Q: What does DD-PBE0 on HSE06 geometries give for substitutional Pt on the Zn site (Pt$_\text{Zn}$) in wurtzite zinc oxide in #186 (charge -1, spin 1/2, about Cs symmetry, nucleus: Zn with 4 O at 1.96 to 1.97 Å, 5.02 Å from the atom with the most spin)?
A: The quadrupole coupling constant of ⁶⁷Zn is 0.77 MHz and the integrated spin magnetization in the atom's Voronoi volume is 0.005 electrons.